Computed values

Nb2P5 in Pnma
functional: optB88-vdW//rev-vdW-DF2
remark: not checked against measurements
formation free energy at 200 °C with harmonic phonons, referenced to solid Nb and black phosphorus: -0.562 eV/atom
formation free energy at 300 °C with harmonic phonons, referenced to solid Nb and black phosphorus: -0.557 eV/atom
formation free energy at 400 °C with harmonic phonons, referenced to solid Nb and black phosphorus: -0.551 eV/atom

epsilon-Cu15Si4
functional: optB88-vdW//rev-vdW-DF2
remark: not checked against measurements
ΔGf(200 °C), harmonic approximation: -0.029 eV/atom
ΔGf(300 °C), harmonic approximation: -0.033 eV/atom
ΔGf(400 °C), harmonic approximation: -0.036 eV/atom